DFT results

1. K2SeCl4 (I4/mmm): r2SCAN+rVV10 enthalpy of formation -1.50 eV atom⁻¹
2. ZnAlPSe (#160): HSE06+D3 enthalpy of formation -0.74 eV atom⁻¹
3. PdPt2Sn3S3 (Pca21): r2SCAN+rVV10 enthalpy of formation -0.64 eV atom⁻¹
4. HgAl2F6 (#227): DFT-r2SCAN enthalpy of formation -3.36 eV atom⁻¹